Calculated properties

crystal & system & theory & remark & result \\
\hline
In-Ga-Zn oxide (amorphous, 2:1:2 metal atomic ratio) & O atom (bonded to 2 In, 1 Ga and 1 Zn; 2.73 Å from the defect) at interstitial H (charge -1; as H on metal; nearest metals In at 1.8 Å, In at 2.0 Å, In at 3.0 Å, Ga at 3.0 Å and Zn at 3.2 Å) & DFT-r2SCAN & not checked against measurements; a learned potential made the glass; usually not the lowest form at this charge; without the cell's charged background, about 0.2 eV higher per unit of positive charge; with the core hole its sign may differ & initial-state chemical shift of the O 1s binding energy from its mean in the defect-free film 0.37 eV; defect-induced initial-state shift in the O 1s binding energy of the same atom -0.15 eV \\
InGaZnO$_4$ in a low-density amorphous state at 4.75 g/cm³ & In atom (bonded to 5 O at 2.05 to 2.29 Å), defect-free, quenched sample 4 & DFT-r2SCAN & such values missed their lab check, which had only other elements; a learned potential made the glass & ¹¹⁵In C_Q 353 MHz; quadrupolar asymmetry parameter η$_Q$ 0.12 \\